compound	space group	system	method	specific surface energy [J/m2]
(110) orthorhombic Ge2ON2 surface	Cmc21	GeN termination above O	r2SCAN meta-GGA	1.50
(114) tetragonal La12MgIn3 surface	P4/mmm	La12MgIn3 termination above La12MgIn3	r2SCAN meta-GGA	0.76
(010) orthorhombic MgZn2S3 surface	Cmc21	MgZn2S3 termination above MgZn2S3	r2SCAN meta-GGA	0.54
(10-12) trigonal MgZnMnF6 surface	P-31c	2 F termination above 2 F and MgZn	r2SCAN+U	0.59